Simulation summary

Within DFT-PBEsol, Pt2 Si1 (No. 139) (at a pressure of 6 GPa) is found to have a density of states within about 0.2 eV of the Fermi level of 0.249 states/eV per atom, a mean Fermi velocity of 10.43 10⁵ m/s, a Drude plasma energy (mean over directions) of 7.286 eV, a Drude plasma energy (in the basal plane) of 6.095 eV, a Drude plasma energy (along c) of 9.217 eV and a resistivity times mean free path, ρλ (mean over directions) of 10.72 10⁻¹⁶ Ω m².